| compound | space group | theory | volume per atom [Å³ per atom] |
|---|---|---|---|
| MnGa2O2F4 | P42/mnm | r²SCAN | 11.1 |
| Sc2WC2 | C2/c, #15 | r²SCAN | 14.0 |